DFT results

Formula	System	Method	Remark	Thermochemical threshold at 0 K [eV]
MoOF3⁻ formation by electron attachment to gas-phase MoOF4 with loss of a neutral fluorine atom	-	CCSD(T)//ωB97X-D3(BJ)	not checked against measurements; some of this molecule's thresholds have a large triples correction	2.08
gas-phase ion-pair formation e⁻ + GeMeCl3 → GeCl3⁻ + CH3⁺ + e⁻	-	r2SCAN-D4//ωB97X-D3(BJ)	not checked against measurements	9.49
the gas-phase dissociative ionization e⁻ + AsO(OH)2 → As(OH)2 + O⁺ + 2 e⁻	-	CCSD(T)//ωB97X-D3(BJ)	not checked against measurements	17.14
the gas-phase dissociative electron attachment e⁻ + SiHCl2I → SiHCl2⁻ + I	-	CCSD(T)//ωB97X-D3(BJ)	not checked against measurements	0.77
dissociative electron attachment to gas-phase OCH2CF3 yielding O⁻ and CF3CH2	parent molecule: 2,2,2-trifluoroethoxyl radical	ωB97M-V//ωB97X-D3(BJ)	not checked against measurements	2.48
dissociative electron attachment to gas-phase NCl2 yielding Cl⁻ and NCl	-	CCSD(T)//ωB97X-D3(BJ)	not checked against measurements	-1.64
electron-induced heterolytic cleavage SnH(NH2) → Sn(NH2)⁺ + H⁻ in the gas phase	-	CCSD(T)//ωB97X-D3(BJ)	not checked against measurements	8.59
the gas-phase dissociative electron attachment e⁻ + NbH → Nb⁻ + H	-	CCSD(T)//ωB97X-D3(BJ)	not checked against measurements; an atom's spin-orbit lowering may be too small	1.84
gas-phase ion-pair formation e⁻ + SiCl(OEt) → SiCl⁻ + OEt⁺ (rearranged) + e⁻	-	r2SCAN-D4//ωB97X-D3(BJ)	not checked against measurements	9.61
NH2⁻ + SiCl3 fragmentation channel in DEA to gaseous SiCl3(NH2)	-	r2SCAN-D4//ωB97X-D3(BJ)	not checked against measurements	3.83
gas-phase electron-impact dissociative ionization e + SiH2(NiPr2) → SiH2⁺ + NiPr2 + 2e	-	CCSD(T)//ωB97X-D3(BJ)	not checked against measurements	12.01
gas-phase dissociative ionization e⁻ + RuCpCl(CO) → RuCp(CO) + Cl⁺ + 2 e⁻	-	PBE0-D3(BJ)//ωB97X-D3(BJ)	not checked against measurements	17.01